Computed values

DFT-r2SCAN gives a substitutional Mg impurity at the Tl site (Mg_Tl) in HgI4SnTl2 [C2/m] (25% Mg) (remark: doubtful: the cells may differ in a second way, such as a distortion that only some of them made, so their differences needn't come from the stated change) a change in volume per atom of 4.861 %.
DFT-HSE06 predicts that the platinum disulphide(001) surface [Fd-3m] (12.5 Å film) has an ionization potential of 6.09 eV.
SOGGA gives a substitutional Te impurity at the Sb site (Te_Sb) (site 2 of 5) in Al4AsGa2Sb5 [C2] (1 in 15) (remark: doubtful: it includes the strain energy of another functional's geometry) a substitution energy of 0.08 eV.
DFT-r2SCAN gives Ir2PdY3 [Cmmm] a density of states within about 0.4 eV of the Fermi level of 0.409 states/eV per atom.